Calculated properties

Task: estimate the transition-state theory on r2SCAN+rVV10 result for the reaction O-[C4H12NSi]* + Ru(EtCp)(NC4H4) → O-Ru(NC4H4)* + [C4H12NSi]EtCp (Ru(EtCp)(NC4H4) = (ethylcyclopentadienyl)(pyrrolyl)ruthenium) at a full inhibitor layer of bis(dimethylamino)dimethylsilane (bound by SiMe2(NMe2)2 + H* → SiC4H12N* + C2H7N; 2.1 per nm²), less one molecule per cell, on a-SiO2 (4.1 OH/nm²) (1.45 nm² cell, gas at 10 Pa) (remark: not checked against measurements; from a constrained structure, not a true saddle; one patch of a glass that a learned potential made; the final products' energy is unknown; the reference layer relaxed to a lower form; the slab has a lower form; with estimated vibrations).
Answer: log10 of net reaction events per site per second at 150 °C, disregarding competing reactions -49.0, log10 of net reaction events per site per second at 250 °C, disregarding competing reactions -40.0 and log10 of net reaction events per site per second at 350 °C, disregarding competing reactions -34.0